{"formula": "ZrSnSSe3", "sg": "P3m1", "case": "+2% biaxial strain in the (0001) plane, other dimensions held", "xc": "PBE+D3(BJ)", "strain energy per atom [meV/atom]": 8.167, "half-trace of the in-plane stress tensor (compression negative) [GPa]": 2.608}
{"formula": "MgZnO2", "sg": "R3m, rhombohedral", "case": "+2.4% (0001) biaxial strain", "xc": "rigid-ion Morse (force field)", "strain energy per atom [meV/atom]": 9.654, "half-trace of the in-plane stress tensor (compression negative) [GPa]": 5.309}
{"formula": "Cd2Zn2Se3Te", "sg": "Cm, monoclinic", "case": "-1.5% (001) biaxial strain", "xc": "PBEsol", "strain energy per atom [meV/atom]": 2.835, "half-trace of the in-plane stress tensor (compression negative) [GPa]": -1.094}
{"formula": "cubic perovskite barium lithium fluoride", "case": "shear strain of +1.5% between the [110] and [001] directions", "xc": "optB88-vdW", "strain energy per atom [meV/atom]": 0.534, "shear component of the stress tensor [GPa]": 0.843}
{"formula": "Sr6SiGeO2", "sg": "Pmma", "case": "+0.8% biaxial strain in the (001) plane", "xc": "PBE", "strain energy per atom [meV/atom]": 0.918, "half-trace of the in-plane stress tensor (compression negative) [GPa]": 0.723}
{"formula": "SnGeSe2", "sg": "Pmn21", "case": "+3.6% biaxial strain in the (010) plane", "xc": "rev-vdW-DF2", "strain energy per atom [meV/atom]": 14.38, "half-trace of the in-plane stress tensor (compression negative) [GPa]": 2.349}
{"formula": "Sc3InN4", "sg": "R-3m, rhombohedral", "case": "-0.8% (0001) biaxial strain", "xc": "PET-MAD-S 1.6 (machine-learned potential)", "strain energy per atom [meV/atom]": 2.188, "half-trace of the in-plane stress tensor (compression negative) [GPa]": -3.842}
{"formula": "RuFe2Pd", "sg": "P4/mmm", "case": "-0.75% biaxial strain in the (100) plane", "xc": "MACE-MPA-0 (machine-learned potential)", "remark": "not the ground state", "strain energy per atom [meV/atom]": 0.149, "half-trace of the in-plane stress tensor (compression negative) [GPa]": -0.182}
{"formula": "LaFeSi", "sg": "P4/nmm, tetragonal", "case": "-4.5% [001] uniaxial strain", "xc": "SevenNet-0 (machine-learned potential)", "strain energy per atom [meV/atom]": 6.067, "uniaxial stress (tension positive) [GPa]": -2.179}
{"formula": "SnGe2O6", "sg": "C2, monoclinic", "case": "+1% (010) biaxial strain", "xc": "MACE-MPA-0 (machine-learned potential)", "strain energy per atom [meV/atom]": 0.642, "half-trace of the in-plane stress tensor (compression negative) [GPa]": 0.654}
{"formula": "GaAlO3", "sg": "P21", "case": "-0.75% uniaxial strain along [100]", "xc": "PBEsol", "strain energy per atom [meV/atom]": 0.264, "uniaxial stress (tension positive) [GPa]": -0.626}
{"formula": "ZrSi5N8", "sg": "I-4, tetragonal", "case": "-1.6% [100] uniaxial strain", "xc": "PBE", "strain energy per atom [meV/atom]": -0.451, "uniaxial stress (tension positive) [GPa]": 0.130}
{"formula": "Ge2Si", "sg": "I-4m2, tetragonal", "case": "+2% (001) biaxial strain", "xc": "PBEsol", "strain energy per atom [meV/atom]": 7.175, "half-trace of the in-plane stress tensor (compression negative) [GPa]": 2.601}
{"formula": "V3MoO6", "sg": "R3", "case": "-1.2% uniaxial strain along [0001]", "xc": "PET-OMat-S (machine-learned potential)", "remark": "doubtful: it relaxed to a cell whose proportions differ from the given one's by over 8%", "strain energy per atom [meV/atom]": 0.842, "uniaxial stress (tension positive) [GPa]": -1.960}
{"formula": "MnNi4Co5", "sg": "P3m1, trigonal", "case": "+1.5% [1-100] uniaxial strain", "xc": "PET-OMat-S (machine-learned potential)", "strain energy per atom [meV/atom]": 1.865, "uniaxial stress (tension positive) [GPa]": 3.676}
{"formula": "BaPbTi2O6", "sg": "Pmm2, orthorhombic", "case": "+1% [001] uniaxial strain", "xc": "SevenNet-0 (machine-learned potential)", "remark": "doubtful: it relaxed to a cell whose proportions differ from the given one's by over 8%", "strain energy per atom [meV/atom]": 0.034, "uniaxial stress (tension positive) [GPa]": 0.070}
{"formula": "Na2TaNbO6", "sg": "R3, rhombohedral", "case": "+0.5% [0001] uniaxial strain", "xc": "PET-OMAD-S (machine-learned potential)", "strain energy per atom [meV/atom]": 0.168, "uniaxial stress (tension positive) [GPa]": 0.867}
{"formula": "TiMoGe2Si2", "sg": "C2, monoclinic", "case": "-1.2% (100) biaxial strain", "xc": "PET-OMat-S (machine-learned potential)", "strain energy per atom [meV/atom]": 5.036, "half-trace of the in-plane stress tensor (compression negative) [GPa]": -4.579}
{"formula": "Mg7PbSe6Te2", "sg": "Amm2, orthorhombic", "case": "-1.2% [001] uniaxial strain", "xc": "PBE+D3(BJ)", "strain energy per atom [meV/atom]": 0.347, "uniaxial stress (tension positive) [GPa]": -0.195}
{"formula": "Ba2PbSnO6", "sg": "P4/mmm, tetragonal", "case": "+1% strain along [110], no Poisson relaxation", "xc": "PBEsol", "strain energy per atom [meV/atom]": 0.968, "uniaxial stress (tension positive) [GPa]": 2.402}
{"formula": "wurtzite cadmium monosulfide", "case": "-2.4% strain along [11-20], no Poisson relaxation", "xc": "PBEsol", "strain energy per atom [meV/atom]": 4.494, "uniaxial stress (tension positive) [GPa]": -2.119}
{"formula": "InGaP2", "sg": "P3m1, trigonal", "case": "+1.6% (0001) biaxial strain", "xc": "PBEsol", "strain energy per atom [meV/atom]": 5.363, "half-trace of the in-plane stress tensor (compression negative) [GPa]": 2.389}
{"formula": "Ge3Si3N8", "sg": "P-6", "case": "+1.5% biaxial strain in the (0001) plane", "xc": "PET-OMat-S+D3(BJ) (machine-learned potential)", "strain energy per atom [meV/atom]": 7.225, "half-trace of the in-plane stress tensor (compression negative) [GPa]": 6.664}
{"formula": "CdZnSe2", "sg": "P-4m2, tetragonal", "case": "+3% (001) biaxial strain", "xc": "r2SCAN", "strain energy per atom [meV/atom]": 7.348, "half-trace of the in-plane stress tensor (compression negative) [GPa]": 1.607}